1. CaSbO2I (Cmcm): r2SCAN meta-GGA electron density-of-states effective mass 1.4 m_e, N_c at 300 K 3.9e+19 cm^-3, energy separation to the next conduction band 0.07 eV, hole effective mass m_h* 1.3 m_e, density of states effective mass of holes 2.1 m_e, effective density of states in the valence band at 300 K 7.4e+19 cm^-3